DFT results

At the r2SCAN level, the (110) surface of ZnBe2S3 [Cmc21] shows a γ_surf of 0.58 J/m2.
According to r²SCAN+rVV10, against HSE06's band edges, Al on Ti's site in Pb2Ti3O8 [C2/m] has a deepest defect level measured from the nearest band edge of 0.33 eV, a donor level below the CBM of 2.68 eV and an acceptor level position above Ev of 0.33 eV.
According to r2SCAN, trigonal MnFe₄Ga [P3m1] has a lowest energy among non-FM spin configurations, referenced to FM of 31 meV per magnetic atom.
At the r2SCAN level, the (0001) facet of trigonal thallium(I) tungstate (Tl₂WO₄) [P-3m1] shows an E_vac − E_VBM of 5.77 eV.
According to PET-MAD, trigonal MgZn₄O₅(11-20) surface [P3m1] has an E_ads(NH₃, molecular) (MLIP energies and geometries) of -1.49 eV.
At the r²SCAN+DMFT at 600 K, paramagnetic level, alpha-CuV2O6 [P-1] (double counting: following, kelvin: 600) shows a largest dynamically screened local magnetic moment along a single axis in the paramagnetic phase (DMFT) of 0.80 Bohr magnetons and a maximum DMFT instantaneous local moment √⟨m_z²⟩ of 0.93 Bohr magnetons.
According to r²SCAN+rVV10, triclinic VSe₅ [P-1] has a ΔHf of -0.39 eV atom⁻¹.
According to HSE06, orthorhombic CaBi₂O(BO₃)₂ [Pnma] has a total magnetic moment per atom of 0.00 Bohr magnetons per atom.
At the r²SCAN+U level, triclinic NbWO₅(2 -1 0) surface [P-1] shows a γ_surf of 1.08 J/m2.
According to derived from HSE06, and from the study of self-trapping (r²SCAN+rVV10, with the carrier's self-interaction removed), with any spin-orbit correction, Cs3(SH)S [P21/c] has a computed conduction band minimum relative to the small hole polaron level, with any spin-orbit correction to Eg of 1.82 eV.
According to HSE06, rhombohedral InAlO₂ [R-3m] has a density ρ of 6.19 g/cm³ and an energy relative to competing phases of 89 meV atom⁻¹.
According to r²SCAN+rVV10, T2-MgAl₂C₂ [P-3m1] has a ΔHf of -0.20 eV atom⁻¹.
According to r2SCAN, Mg5Hg3 [P63/mcm] has a density ρ of 6.96 g/cm³, an energy relative to competing phases of -3 meV atom⁻¹, an E_coh of 1.47 eV atom⁻¹ and a total DOS at the Fermi energy of 0.26 per eV per atom.
According to the study of a defect (r²SCAN, against HSE06's band edges, with one trapped carrier's self-interaction removed), a lithium atom occupying a magnesium lattice site (Li(Mg)) in orthorhombic magnesium orthovanadate (Mg₃V₂O₈) [Cmce] has a mid-gap defect formation energy in the most favourable chemical-potential limit of 0.63 eV.
At the r²SCAN+rVV10 level, rhombohedral ScSbTe₃ [R3m] shows a volume of 31.3 Å^3/atom.
According to r²SCAN+U, tetragonal copper(II) aluminate (CuAl₂O₄) [I4₁/amd] has a density ρ of 4.61 g/cm³ and an energy relative to competing phases of 42 meV atom⁻¹. When CuAl2O4 (spinel, Fd-3m) is measured, the density is 4.625 g/cm³ (X-ray density).
According to PET-MAD corrected by r²SCAN, orthorhombic TaSi [Immm] (temperature: 1600) has a thermal expansion anisotropy (α_max − α_min along the cell axes) from 300 K to 1600 K in MD with a DFT-corrected potential of 15.3 10⁻⁶/K.
At the r2SCAN level, MoRu [Cmmm] shows a total magnetic moment per atom of 0.00 Bohr magnetons per atom.
According to r2SCAN, orthorhombic Y₁₂Pd₅In(1 1 1) surface [Immm] has an E_vac − EF of 3.28 eV.
According to r2SCAN, Ca2Ga2GeO7 [Cmm2] has a density ρ of 4.12 g/cm³, an energy relative to competing phases of 42 meV atom⁻¹ and an E_coh of 5.24 eV atom⁻¹.
At the r²SCAN+rVV10 level, the (110) surface of AgZnInSe3 [C2221] shows a γ_surf of 0.53 J/m2.
At the r2SCAN level, cubic PbPtTe [P2₁3] shows a formation energy of the most stable exchange antisite pair of 0.14 eV.
According to r²SCAN+rVV10, orthorhombic AgMg₂GaS₄ [Pmn2₁] has a volume of 21.9 Å^3/atom.
According to r2SCAN, tetragonal Ag₂BeSiS₄ [I-4] has a density ρ of 4.14 g/cm³, an energy relative to competing phases of -3 meV atom⁻¹ and an E_coh of 3.90 eV atom⁻¹.